Computed values

Task: estimate the LAK on r2SCAN geometries result for an O atom (bonded to 1 Ga and 2 Zn at 1.79 to 1.95 Å) in amorphous phase of In-Ga-Zn-O with 1:4:1 cation stoichiometry (defect-free, melt-quenched sample 7) (remark: such values missed their lab check; a learned potential made the glass).
Answer: NQCC C_Q for ¹⁷O 3.32 MHz

Task: estimate the HSE06 on r2SCAN geometries result for an O atom (of a hydroxyl; neighbours Zn at 1.99 Å (which has 4 O), Zn at 2.01 Å (4 O), Zn at 2.03 Å (5 O); H at 0.985 Å; 0.99 Å from the defect) at interstitial H (charge +1; as a hydroxyl; nearest metals Zn at 2.4 Å, Zn at 2.4 Å, Zn at 2.4 Å, Ga at 2.6 Å and Zn at 2.8 Å) in amorphous gallium-zinc oxide (1:2 Ga:Zn) (remark: such values missed their lab check; a learned potential made the glass; includes a lasting rearrangement of the glass).
Answer: NQCC C_Q for ¹⁷O -5.23 MHz and EFG tensor asymmetry 0.29

Task: estimate the HSE06 on r2SCAN geometries result for an O atom (bonded to 1 In and 2 Ga; 3.82 Å from the defect) at interstitial H (charge -1; as a hydroxyl; nearest metals Ga at 2.5 Å, In at 2.7 Å, Ga at 2.8 Å, Ga at 3.0 Å and In at 3.1 Å) in amorphous indium-gallium oxide (1:2 In:Ga) (remark: such values missed their lab check; a learned potential made the glass; metals trap two of the electrons, and in HSE06 such forms are almost never as stable as charge +1).
Answer: NQCC C_Q for ¹⁷O 5.45 MHz

Task: estimate the r2SCAN with semicore states result for an O atom (bonded to 2 In and 1 Zn at 1.85 to 2.16 Å) in amorphous In-Ga-Zn oxide (In:Ga:Zn = 2:3:1) (defect-free, quenched sample 6) (remark: such values missed their lab check; a learned potential made the glass).
Answer: NQCC C_Q for ¹⁷O 5.16 MHz